B19 AuTi martensite(100), t$_{film}$ = 4.6 Å by r2SCAN meta-GGA => mean distance to the nearest neighbour 2.729 Å, distance between the film's outermost nuclei 2.485 Å, shortest distance between two atoms 2.729 Å
Cd3Y3PtCu2 [P-62m] by PET-OMat-S (machine-learned potential) => elastic constant C44 36.75 GPa, highest zone-centre vibration of the computed cell 159.2 cm⁻¹, Poisson's ratio (Hill average) 0.343, longitudinal speed of sound in a polycrystal 3.780 km/s, transverse speed of sound in a polycrystal 1.848 km/s, elastic Debye temperature 221.7 K
K2SnZrSe4 [P2/m], neutral Se vacancy (next to 3 K, 1 Sn and 2 Zr), 32-atom cell, from the pure elements by r2SCAN meta-GGA => formation energy 3.7 eV
Ir$_{2}$Ni, (001) film, around 12 Å thick, {110} surface in the parent cubic setting by r2SCAN-L => work function 4.6 eV
Al$_{5}$Ni$_{4}$Ru(101) [P4/mmm, tetragonal], t$_{film}$ = 11.4 Å by DFT (PBEsol) => work function 4.4 eV
Ag$_{3}$Al$_{4}$Mg$_{2}$Pd [P1, triclinic] by MACE-MPA-0 (machine-learned potential) (remark: doubtful) => transverse speed of sound in a polycrystal 2.150 km/s, elastic Debye temperature 276.9 K
chalcopyrite GeSb$_{2}$Zn [I$\bar{4}$2d, tetragonal] by r2SCAN meta-GGA => volume 28 Å³ per atom
Al$_{5}$BaZn$_{2}$ [Immm, orthorhombic] by r2SCAN+SOC => volume 20 Å³ per atom
Rh2PtNi [P4/mmm], Cu substituting for Ni, 1 in 8 by DFT (PBEsol) => substitution energy 0.1 eV
Ga$_{2}$V$_{3}$(100) [P4/mbm, tetragonal], t$_{film}$ = 9.8 Å by BEEF-vdW => density of states within about 0.2 eV of the Fermi level 0.961 states/eV per atom
Au$_{2}$In$_{3}$PtY$_{3}$(10$\bar{1}$0) [P$\bar{6}$2m, hexagonal], t$_{film}$ = 6.6 Å by r2SCAN meta-GGA => surface energy 1.4 J/m²
Sr$_{3}$YZn$_{4}$ [P4/mmm, tetragonal] by DFT (PBEsol) => density of states within about 0.2 eV of the Fermi level 0.695 states/eV per atom, shear modulus (Hill average) 23.90 GPa, Young's modulus (Hill average) 58.59 GPa, elastic constant C11 60.67 GPa, elastic constant C12 21.40 GPa, elastic constant C13 23.71 GPa